Simulation summary

crystal  case  functional  remark  log10 of the net rate per site in s⁻¹, ignoring competing reactions (150 °C)  log10 of the net rate per site in s⁻¹, ignoring competing reactions (250 °C)  log10 of the net rate per site in s⁻¹, ignoring competing reactions (350 °C)
amorphous SiO2 with 4.1 OH/nm²  reaction [C5H12O2Si]H* + RuO4 → [C5H12O2Si]ORuO2(OH)* at a full inhibitor layer of trimethoxy(propyl)silane (bound by Si(nPr)(OMe)3 + H* → SiC5H13O2* + CH4O; 2.8 per nm²), less one molecule per cell,, A = 1.45 nm², P = 10 Pa  transition-state theory on r²SCAN+rVV10  not checked against measurements; one patch of a glass that a learned potential made; the slab has a lower form; with estimated vibrations  -2.6  -2.1  -1.8